First-principles data

[LAK] W4Re3 (I4mm): E_form = 0.04 eV/atom
[PBE] B2 CoFe (Pm-3m), (110) surface, 5.9 Å film: WF = 4.87 eV
[HSE06@PBE] ordered GaTe0.25Se0.75 (P3m1): calculated widest gap in the density of states around EF = 1.320 eV, calculated HOMO-LUMO gap = 1.320 eV
[PET-OMat-S (machine-learned potential)] ZrNbB4 (Immm): bulk elastic modulus = 250 GPa